Calculated properties

crystal, symmetry, system, functional, remark, defect formation energy [eV]
rhombohedral Ba₄N₂HBr, R-3m, "neutral V_Ba (3-fold site), 32-atom simulation cell, with respect to the elemental phases", PET-OMat-S (machine-learned potential), -, 3.4
monoclinic Ca₂Ir₂InSn₃, Cm, "neutral V_Ca (next to 3 In, 3 Ir and 7 Sn), 32-atom simulation cell, with respect to the elemental phases", HSE06 hybrid DFT, doubtful: it includes the strain energy of another functional's geometry, 2.9
rhombohedral InAl₆P₄As₃, R3m, "neutral V_As (site 3 of 3), 42-atom simulation cell, with respect to the elemental phases", N12, doubtful: it includes the strain energy of another functional's geometry, 4.3
monoclinic MgLaCu₂Si₂, C2/m, "neutral V_Mg, 24-atom simulation cell, with respect to the elemental phases", r2SCAN meta-GGA, -, 1.9
monoclinic FeCoNiB₃, Cm, "neutral V_Ni (site 1 of 2), 36-atom simulation cell, with respect to the elemental phases", r2SCAN meta-GGA, -, 1.8
PdNi2Si2, P4/mbm, "neutral Pd-on-Ni antisite, 30-atom cell, from the pure elements", DFT (PBEsol), -, 0.3
monoclinic In₇GaP₇Sb, Cm, "neutral In_P (site 1 of 7), 32-atom simulation cell, with respect to the elemental phases", DFT (PBEsol), doubtful, 2.0
monoclinic NaIn₂GaI₄, P2/m, "neutral V_Ga, 32-atom simulation cell, with respect to the elemental phases", r2SCAN meta-GGA, -, 0.4